We ran DFT (LDA) on the (10-10) facet of wurtzite LiBr (10.7 Å film) and found that its EA is 2.79 eV.
When the (100) facet of PbSr$_4$Se$_5$ (I4/m, No. 87) (4.9 Å film) is calculated with r²SCAN+rVV10, the EA is 3.12 eV.
When the (100) surface of SnGeTe2 (Fdd2) (10.8 Å film) is calculated with DFT-HSE06, the EA is 4.31 eV.
We ran AM05 on the (001) facet of GeO$_2$ (C2/m, No. 12) (15.1 Å film) and found that its EA is 5.63 eV.
When the (100) facet of Cu$_2$TlCsCl$_4$ (I222, No. 23) (7.4 Å film) is calculated with DFT-HSE06, the EA is 2.34 eV.
We ran DFT-PBEsol on the (100) facet of Cs$_3$H$_2$F (I4/mmm, No. 139) (10.8 Å film) and found that its EA is 0.98 eV.
We ran DFT (LDA) on the (10-11) surface of CdPbO3 (R-3) (9.3 Å film) and found that its EA is 6.37 eV.
We ran DFT (LDA) on the (11-20) facet of ZnSe (R3m, No. 160) (6.0 Å film) and found that its EA is 3.85 eV. Experiment gives ZnSe (cubic, F-43m) an electron affinity of 4.09 eV.
We ran DFT-HSE06 on the (11-20) facet of Zr$_2$N$_2$S (P-3m1, No. 164) (5.4 Å film) and found that its EA is 2.83 eV.
We ran DFT-r2SCAN on the (010) facet of HgK$_2$Te$_2$ (C2/m, No. 12) (7.0 Å film) and found that its EA is 2.73 eV.
We ran HSEsol on the (100) facet of Cd$_2$BeSeTe$_2$ (Imm2, No. 44) (8.4 Å film) and found that its EA is 3.53 eV.
We ran HISS+SOC on the (100) surface of In4GaP4As (I-4m2) (4.1 Å film) and found that its EA is 3.57 eV.
We ran TPSS on the (001) surface of IrPTe (P213) (15.1 Å film) and found that its EA is 4.52 eV.
When the (11-20) surface of CdZn4SeTe4 (R3m) (4.3 Å film) is calculated with DFT-PBEsol, the EA is 3.17 eV.
When the (001) facet of UNa$_4$O$_5$ (I4/m, No. 87) (9.2 Å film) is calculated with HISS+SOC, the EA is 1.03 eV.
We ran DFT-HSE06 on the (010) facet of Tl$_2$KBr$_3$ (Immm, No. 71) (16.4 Å film) and found that its EA is 2.09 eV.